Computed values

We ran PBE0-D3(BJ)//ωB97X-D3(BJ) on the gas-phase dissociation Rh(hfac)(cod) → Rh(hfac) + cod (cod: 1,5-cyclooctadiene, hfac: hexafluoroacetylacetonato) (remark: not checked against measurements; a ground state's spin is unsure) and found that its bond dissociation energy at 0 K is 3.83 eV.

We ran PBE0-D3(BJ)//ωB97X-D3(BJ) on the gas-phase dissociation NiCp(allyl) → Ni(allyl) + Cp (remark: not checked against measurements) and found that its bond dissociation energy at 0 K is 3.74 eV.

When the gas-phase dissociation i-C4H10 → iPr + CH3 (parent molecule: isobutane) is calculated with B2GP-PLYP-D3(BJ)//ωB97X-D3(BJ) (remark: not checked against measurements), the bond dissociation energy at 0 K is 3.58 eV.

When cleavage of the Ir(CO)–SiH3 bond in gas-phase Ir(SiH3)(CO) is calculated with B2GP-PLYP-D3(BJ)//ωB97X-D3(BJ) (remark: not checked against measurements; includes a large, rough spin-orbit shift), the bond dissociation energy at 0 K is 3.02 eV.

We ran r2SCAN-D4//ωB97X-D3(BJ) on the gas-phase dissociation c-C4H2F4 → C4HF4 (SMILES FC1(F)[C]=CC1(F)F) + H (parent molecule: 3,3,4,4-tetrafluorocyclobutene) (remark: not checked against measurements) and found that its bond dissociation energy at 0 K is 4.75 eV.

When the gas-phase dissociation C3H6 → allyl + H (parent molecule: propene, allyl: allyl radical) is calculated with B2GP-PLYP-D3(BJ)//ωB97X-D3(BJ) (remark: not checked against measurements), the bond dissociation energy at 0 K is 3.65 eV.

When the gas-phase bond fission of RuH2F yielding RuHF + H is calculated with B2GP-PLYP-D3(BJ)//ωB97X-D3(BJ) (remark: not checked against measurements; a species has a lower, rearranged form; a ground state's spin is unsure), the bond dissociation energy at 0 K is 2.26 eV.

When cleavage of the Fe(CO)4–CO bond in gas-phase Fe(CO)5 is calculated with ωB97M-V//ωB97X-D3(BJ) (remark: not checked against measurements; the double hybrid and the other functionals disagree; a ground state's spin is unsure), the bond dissociation energy at 0 K is 1.34 eV.

We ran PBE0-D3(BJ)//ωB97X-D3(BJ) on the gas-phase dissociation MoHF → MoH + F (remark: not checked against measurements) and found that its bond dissociation energy at 0 K is 4.89 eV.

We ran PBE0-D3(BJ)//ωB97X-D3(BJ) on the gas-phase dissociation Ta(NtBu)(NEt2)2 → Ta(NEt2)2 + NtBu (remark: not checked against measurements) and found that its bond dissociation energy at 0 K is 5.87 eV.

We ran PBE0-D3(BJ)//ωB97X-D3(BJ) on the gas-phase dissociation Ga(allyl)2 → Ga(allyl) + allyl (remark: not checked against measurements) and found that its bond dissociation energy at 0 K is 0.60 eV.

We ran r2SCAN-D4//ωB97X-D3(BJ) on the gas-phase bond fission of RuO3F yielding RuO3 + F (remark: not checked against measurements) and found that its bond dissociation energy at 0 K is 3.52 eV.

We ran CCSD(T)//ωB97X-D3(BJ) on vapor-phase Al(OH2) splitting into one aluminum atom and H2O (remark: not checked against measurements; a structure keeps a stray imaginary mode; the neutral has a lower form) and found that its bond dissociation energy at 0 K is 0.31 eV.

When the gas-phase bond fission of S3 yielding S2 + S (parent molecule: trisulfur) is calculated with B2GP-PLYP-D3(BJ)//ωB97X-D3(BJ) (remark: not checked against measurements), the bond dissociation energy at 0 K is 2.50 eV.

When cleavage of the Ni(PF3)3–PF3 bond in gas-phase Ni(PF3)4 is calculated with ωB97M-V//ωB97X-D3(BJ) (remark: not checked against measurements), the bond dissociation energy at 0 K is 1.45 eV.

We ran B2GP-PLYP-D3(BJ)//ωB97X-D3(BJ) on the gas-phase dissociation BBr3(PMe3) → BBr3 + PMe3 (remark: not checked against measurements) and found that its bond dissociation energy at 0 K is 1.62 eV.